Simulation summary

We ran r2SCAN on rhombohedral LuAuO₂ [#166] and found that its shear modulus is 32 GPa and its Young's modulus (Y) is 89 GPa. When rhombohedral TaV₃O₆ [#146] is calculated with r2SCAN+U+rVV10, the shear modulus is 91 GPa and the Young's modulus (Y) is 236 GPa. We ran r2SCAN+D4 on orthorhombic mercury monoxide and found that its shear modulus is 15 GPa and its Young's modulus (Y) is 40 GPa. When CuTeCl5 [P-1] is calculated with r2SCAN+U+rVV10, the shear modulus is 9 GPa and the Young's modulus (Y) is 23 GPa. When orthorhombic Sc₅Ta₂B₁₂ [#71] is calculated with r2SCAN, the shear modulus is 216 GPa and the Young's modulus (Y) is 489 GPa. When trigonal NaLuCd₂Te₄ [#164] is calculated with r2SCAN, the shear modulus is 15 GPa and the Young's modulus (Y) is 39 GPa. When C15 Laves phase BaPd₂ is calculated with r2SCAN, the shear modulus is 26 GPa and the Young's modulus (Y) is 71 GPa. We ran r2SCAN on Zn2HfTiN4 [Pc] and found that its shear modulus is 83 GPa and its Young's modulus (Y) is 219 GPa. When rhombohedral Y₂Al₃Ge [#166] is calculated with r2SCAN, the shear modulus is 67 GPa and the Young's modulus (Y) is 160 GPa. When orthorhombic LaNiP₂ [#62] is calculated with r2SCAN, the shear modulus is 46 GPa and the Young's modulus (Y) is 120 GPa. We ran r2SCAN+rVV10 on In4ON3 [P-43m] and found that its shear modulus is 43 GPa and its Young's modulus (Y) is 117 GPa. When tetragonal Re₈CuSi₅ [#123] is calculated with r2SCAN, the shear modulus is 145 GPa and the Young's modulus (Y) is 376 GPa.